r²SCAN run on CaMgAl4 (F-43m, No. 216) finished: calculated band gap = 0.00 eV
GGA-PBEsol run on FePt6Zn (P4/mmm) finished: calculated band gap = 0.00 eV
HLE16 run on β-trilithium nitride finished: hole mass (harmonic mean over directions) = 1.269 m_e
vdW-DF-cx run on PdNi3GeSi3 (R3, No. 146) finished: calculated band gap = 0.00 eV
r²SCAN run on Ba3HfZr2As6 (C2/m, No. 12) finished: density = 6.295 g/cm³, mean distance to the nearest neighbour = 2.892 Å, lattice constant a = 7.092 Å, lattice constant b = 12.29 Å, lattice constant c = 7.768 Å, β of the conventional cell = 107.7 °
MACE-MPA-0 (machine-learned potential) run on CuPt-ordered In2AsSb (R3m), at 4 GPa finished: volume = 30.5 Å³/atom
DFT-LDA run on C3H5N3O8 (Cmc2_1, No. 36) (remark: doubtful) finished: hole mass (harmonic mean over directions) = 7.468 m_e
GGA-PBEsol run on CsKHgPb (Ama2, No. 40) finished: formation energy = -0.22 eV/atom
r²SCAN run on BaPbAu2As2 (P-3m1), +0.8% biaxial strain in the (11-20) plane finished: volume = 25.7 Å³/atom
WC run on YLu2Au3 (P4/mmm) finished: density of states within about 0.2 eV of the Fermi level = 0.512 states/eV per atom
GGA-PBEsol run on CrTi2HfN4 (R3m, No. 160), 4 GPa finished: volume = 9.5 Å³/atom
r²SCAN run on FeCoPd2 (Pmmm, No. 47) finished: magnetic moment = 1.46 μB/atom
r²SCAN run on VPd7Ge2 (I4/mmm, No. 139) finished: magnetic moment = 0.18 μB/atom
r²SCAN run on ordered CaIn0.8Al0.2 (P4/mmm, No. 123) finished: bulk modulus = 38 GPa
MACE-MPA-0 (machine-learned potential) run on Lu2ZnSi2 (Immm, No. 71) finished: bulk modulus = 84 GPa
PBEsol+DMFT run on NiGeO3 (Cmcm, No. 63) finished: largest lasting moment of a d shell in the paramagnet = 1.911 μB, largest instantaneous moment of a d shell = 1.936 μB